Calculated properties

Task: estimate the r2SCAN+rVV10 result for Cu8 Hg3 Se8 Si4 Te8 W1 (#5).
Answer: formation enthalpy -0.12 eV atom⁻¹

Task: estimate the r2SCAN+rVV10 result for Pb4GeTe5 (R-3m).
Answer: rigidity modulus 30 GPa and Young's modulus 74 GPa

Q: What does r2SCAN meta-GGA give for the (0001) surface of Hf3N (R-3c)?
A: The γ_surf is 2.33 J/m².

Task: estimate the r2SCAN+rVV10, without spin-orbit coupling, averaged at 300 K, over all directions result for Bi1 Ge1 Te3 (#148).
Answer: avg. mh* 0.54 m_0